First-principles data

| compound | space group | system | functional | remark | result | measured |
|---|---|---|---|---|---|---|
| AlBN2 | Pmc21 | (010) surface, 10.1 Å film | PBEsol | - | electron affinity 3.12 eV | - |
| SnPtS2Se2 | Pm | neutral Pt-on-S antisite (next to 1 Pt and 2 Sn), 24-atom cell, from the pure elements | r2SCAN+rVV10 | doubtful: the cell, or its vacuum, may be too small for this result | ΔEf 1.12 eV | - |
| LaNi2Si2 | - | film with its surfaces parallel to the (100) planes, about 8 Å thick, orientation given in the ordered crystal's axes, with yttrium in place of the outermost lanthanum | PBEsol | - | average nearest-neighbor distance 2.375 angstrom; vertical height h between the lowest and highest atoms 6.290 angstrom; distance from a substituted site to the nearest host atom in the film 2.899 angstrom | - |
| CaBi2 | - | (001) film, about 9 Å thick | vdW-DF-cx | doubtful | DOS within ~0.2 eV of EF 0.471 states/eV per atom | - |
| orthorhombic FeCoB2 | Pmn21 | - | PBEsol | - | magnetic moment 0.28 μB per atom | - |
| wurtzite CdSe (10-10) surface | P63mc | 18.6 Å thick | HSE06@PBE | - | calculated min. direct gap 1.745 eV | bulk CdSe (P63mc): band gap = 1.73 eV (bulk) |
| B4 ZnO | - | neutral Zn vacancy (V_Zn), Zn-rich environment, 36 atoms per supercell | PET-OMat-S (machine-learned potential) | - | ΔEf 5.29 eV | - |
| orthorhombic Y2Sc2InGa2N7 | Imm2 | - | r2SCAN | - | calculated bandgap energy 1.50 eV | - |
| rhombohedral BaHfO2 | R3m | - | SevenNet-0 (machine-learned potential) | - | average volume per atom 20.5 Å³/atom | - |
| monoclinic Zn2HfSnO6 (010) surface | P21/c | 5.4 Å thick | PBEsol | - | ionisation energy 6.34 eV | - |
| MnP-type NiGe (010) surface | - | 7.0 Å thick | LDA | - | workfunction 4.61 eV | - |
| monoclinic InAlO3 (100) surface | C2/m | 18.9 Å thick | PBE0@PBE | - | electron affinity 3.38 eV | - |
| monoclinic Al2Ga4P3As3 | Cm | - | SevenNet-0 (machine-learned potential) | - | speed of sound (longitudinal, polycrystalline) 5.269 km s⁻¹; speed of sound (shear waves, polycrystal) 2.763 km s⁻¹; Debye temperature from elastic wave velocities 327.4 K | - |
| monoclinic Sn3SiGe4 | Cm | - | HSE06 | - | calculated energy separation between the highest filled and lowest empty states 0.083 eV | - |
| fcc Pd (001) surface | - | 21.3 Å thick | WC | doubtful: it includes the strain energy of another functional's geometry | E_surf 1.89 J/m2 | Pd (fcc, Fm-3m): mean surface energy = 2.1 J/m² |
| orthorhombic Co2Cu3 (001) surface | Immm | 18.4 Å thick | PBEsol | - | E_surf 2.00 J/m2 | - |
| trigonal In3AsSb2 | P-3m1 | P on the As site (P_As), 1/4 substitution | PBEsol | - | substitution energy 0.12 eV | - |
| trigonal MnPdTe2 (11-20) surface | P-3m1 | 8.3 Å thick | PBEsol | - | workfunction 4.67 eV | - |
| monoclinic Mg5CdSeTe5 | Cm | - | PBEsol | - | crystal density 4.075 g/cm3; average nearest-neighbor distance 2.721 angstrom; unit-cell parameter a 23.42 angstrom; unit cell dimension b 4.516 angstrom; cell length c 7.326 angstrom; lattice angle β of the conventional cell 90.03 degrees | - |
| trigonal In3GaN4 | P3m1 | neutral In vacancy (V_In) (site 1 of 6), 48 atoms per supercell, pure elements as reference | MACE-MPA-0 (machine-learned potential) | - | ΔEf 5.23 eV | - |
| orthorhombic Au4PbSiP2Sb2 | Amm2 | - | r2SCAN | doubtful: it includes the strain energy of another functional's geometry | E_f 0.17 eV per atom | - |
| trigonal Tl2TiF6 | P-3m1 | - | PBEsol+U | - | average volume per atom 15.9 Å³/atom | - |
| monoclinic PdCdHgAl | Pm | - | r2SCAN | - | calculated bandgap energy 0.00 eV | - |
| alpha-quartz GeO2 (0001) surface | P3221 | 5.8 Å thick | HSE06@PBE | - | electron affinity 5.82 eV | - |